First-principles data

rev-vdW-DF2 run on SiF2(CH3)2/Mo(110) (remark: this method missed its lab check on binding energies) finished: harmonic-oscillator adsorption free energy at 10 Pa, 200 °C = 0.72 eV, harmonic-oscillator adsorption free energy at 10 Pa, 300 °C = 0.95 eV, harmonic-oscillator adsorption free energy at 10 Pa, 400 °C = 1.18 eV